When a nanosheet of LiCdI3 [No. 12] (2 layers) is calculated with r2SCAN+D3(BJ), the electron affinity is 3.40 eV.